LC-ωPBE-D3(BJ)/SMD//B3LYP-D4 gives the splitting of the silicon–nitrogen bond of SiF<sub>2</sub>-NH in the SiF<sub>2</sub>NH(SiH<sub>2</sub>NH)<sub>2</sub> ring, a molecular model of silicon nitride, through H<sub>3</sub>O⁺-mediated acid hydrolysis in water (with 3 extra explicit water molecules and 1 M etchant, via an associative route) (remark: this method missed its lab check) a G(INT4, adduct) − G(separated reactants) at 25 °C of 28.0 kJ mol⁻¹, a free-energy difference at 25 °C (fifth intermediate, an adduct, minus separated reactants) of 14.4 kJ mol⁻¹, a Gibbs energy of the fifth transition state relative to the separated reactants (Si-O forms, 25 °C) of 26.9 kJ/mol, a Gibbs energy at 25 °C of the sixth reaction intermediate (adduct) minus that of the separated reactants of -31.7 kJ mol⁻¹, a ΔG(INT7) vs. separated reactants (adduct, 25 °C) of -1.7 kJ mol⁻¹ and a Gibbs energy of the seventh transition state relative to the separated reactants (Si-N breaks, 25 °C) of 22.9 kJ/mol.
LC-ωPBE-D3(BJ)/SMD//B3LYP-D4 gives the aqueous cleavage of the Si-O bond of Si(OSiH3)F2-OSiH3 (a cluster model of SiO2) by water (helped by HF) (3 further explicit waters, etchant at 1 mol/L, associative path) (remark: this method missed its lab check) a G(INT4, adduct) − G(separated reactants) at 25 °C of 57.8 kJ mol⁻¹, a relative Gibbs energy of TS4 (Si-O bond breaking, 25 °C, separated reactants set to zero) of 61.4 kJ mol⁻¹ and a relative free energy of the product complex (PC) at 25 °C, with the sum of the isolated reactants set to zero of 38.7 kJ mol⁻¹.
ωB97M-V/C-PCM//B3LYP-D4 gives the aqueous cleavage of the Si-N bond of Si(NH2)3-NHSi(OH)3 (a cluster model of silicon nitride) by water (3 further explicit waters, in pure water, associative path) (remark: this method missed its lab check) a G(INT4, adduct) − G(separated reactants) at 25 °C of 27.9 kJ mol⁻¹, a Gibbs free energy at 25 °C of the fifth transition structure (breaking Si–N bond) referenced to the infinitely separated reactants of 41.5 kJ mol⁻¹ and a relative free energy of the product complex (PC) at 25 °C, with the sum of the isolated reactants set to zero of -55.9 kJ mol⁻¹.
ωB97M-V/SMD//B3LYP-D4 predicts that the Si(NH<sub>2</sub>)<sub>2</sub>F-NHSiH<sub>3</sub> + H2O reaction in aqueous solution (H<sub>2</sub>PO<sub>4</sub>⁻-assisted Si–N cleavage, silicon nitride cluster model) (with 3 extra explicit water molecules and 1 M etchant, via an associative route) (remark: this method missed its lab check) has a G(INT4, adduct) − G(separated reactants) at 25 °C of -29.9 kJ mol⁻¹, a Gibbs energy of the fifth transition state relative to the separated reactants (Si-O forms, 25 °C) of -7.3 kJ/mol, a free-energy difference at 25 °C (fifth intermediate, an adduct, minus separated reactants) of -17.7 kJ mol⁻¹, a Gibbs energy at 25 °C of the sixth reaction intermediate (adduct) minus that of the separated reactants of -41.6 kJ mol⁻¹, a Gibbs energy of the seventh transition state relative to the separated reactants (H transfer, 25 °C) of -31.9 kJ/mol and a ΔG(INT7) vs. separated reactants (adduct, 25 °C) of -50.1 kJ mol⁻¹.
ωB97M-V/C-PCM//B3LYP-D4 predicts that HF-promoted Si–N hydrolysis of the silicon nitride model cluster SiF<sub>3</sub>-N(SiH<sub>3</sub>)<sub>2</sub> in water (with 3 extra explicit water molecules and 1 M etchant, via an associative route) (remark: this method missed its lab check) has a G(INT4, adduct) − G(separated reactants) at 25 °C of -4.6 kJ mol⁻¹, a Gibbs energy of the fifth transition state relative to the separated reactants (Si-F breaks and 2 H transfers, 25 °C) of 47.0 kJ/mol, a free-energy difference at 25 °C (fifth intermediate, an adduct, minus separated reactants) of 23.6 kJ mol⁻¹, a Gibbs energy ΔG of transition state 6 (silicon–nitrogen bond cleavage) at 25 °C referenced to the reactants at infinite separation of 27.5 kJ mol⁻¹ and a relative free energy of the product complex (PC) at 25 °C, with the sum of the isolated reactants set to zero of -3.2 kJ mol⁻¹.
r²SCAN-D4/SMD//B3LYP-D4 gives the H<sub>3</sub>O⁺-promoted hydrolysis of the Si–N bond of the Si3N4 model cluster Si(NH<sub>2</sub>)<sub>3</sub>-NHSi(NH<sub>2</sub>)<sub>3</sub> in water (with 3 extra explicit water molecules and 1 M etchant, via an associative route) (remark: this method missed its lab check) a G(INT4, adduct) − G(separated reactants) at 25 °C of -45.0 kJ mol⁻¹, a free-energy difference at 25 °C (fifth intermediate, an adduct, minus separated reactants) of -74.2 kJ mol⁻¹, a Gibbs energy ΔG of transition state 6 (silicon–nitrogen bond cleavage) at 25 °C referenced to the reactants at infinite separation of -48.0 kJ mol⁻¹ and a relative free energy of the product complex (PC) at 25 °C, with the sum of the isolated reactants set to zero of -141.3 kJ mol⁻¹.
ωB97M-V/C-PCM//B3LYP-D4 gives the aqueous-phase oxidation of GeH(OH)<sub>2</sub>-SiH<sub>3</sub> (a model cluster for SiGe) with H<sub>2</sub>O<sub>2</sub> at the Ge-Si bond (1 M etchant, +3 explicit H2O, multi-step oxidation) (remark: this method missed its lab check) a Gibbs energy of the fourth intermediate relative to the separated reactants (with the bond broken and nothing in its place, 25 °C) of 9.7 kJ/mol, a Gibbs energy of the fifth transition state relative to the separated reactants (Ge-O forms, O-O breaks and 3 H transfers, 25 °C) of 71.7 kJ/mol and a relative free energy of the product complex (PC) at 25 °C, with the sum of the isolated reactants set to zero of -440.4 kJ mol⁻¹.